DFT results

compound  system  functional  remark  electric quadrupole coupling constant C_Q of the O-17 nucleus [MHz]
amorphous InGaZnO4 (cooled at 270 K/ps)  O atom (bonded to 1 In, 1 Ga and 1 Zn; 3.48 Å from the defect) at an O vacancy holding one H (charge -1; as H on metal; the missing O was bonded to 2 In and 1 Ga; nearest metals Zn at 1.7 Å, In at 2.0 Å, In at 2.5 Å, Zn at 3.0 Å and Ga at 3.5 Å)  LAK on r²SCAN geometries  such values missed their lab check; a learned potential made the glass; it may ionize in a larger cell; metals trap two of the electrons, and in HSE06 such forms are almost never as stable as charge +1; the sign means little, as η is near 1  3.59